Calculated properties

1. monoclinic BiSb in C2/m, monoclinic: r2SCAN+rVV10 formation energy per atom 0.03 eV per atom
2. WMo3N8 in P-6m2: r²SCAN modulus of rigidity (G) 223 GPa, modulus of elasticity in tension 554 GPa